Calculated properties

We ran ωB97M-V/SMD//B3LYP-D4 with no outer waters on the reaction [Hg(H2O)6]²⁺ + C10H12N2O8⁴⁻ = [Hg(C10H12N2O8)(H2O)]²⁻ + 5 H2O in water (ligand, in any protonation state: ethylenediaminetetraacetate) (remark: this method missed its lab check; the method's mean absolute error on like measurements is 9.3 log units) and found that its common logarithm of the equilibrium binding constant at 25 °C is 44.3 and its standard Gibbs free energy change for the reaction at 25 °C is -253.1 kJ/mol. We ran ωB97M-V/SMD//B3LYP-D4 with 12 explicit outer waters on the aqueous equilibrium [Zn(C2H4NO2)2(H2O)2] + C2H4NO2⁻ ⇌ [Zn(C2H4NO2)3]⁻ + 2 H2O (ligand, in any protonation state: glycinate) (remark: this method missed its lab check; the method's mean absolute error on like measurements is 2.5 log units) and found that its common logarithm of the equilibrium binding constant at 25 °C is 4.4 and its standard Gibbs free energy change for the reaction at 25 °C is -25.3 kJ/mol.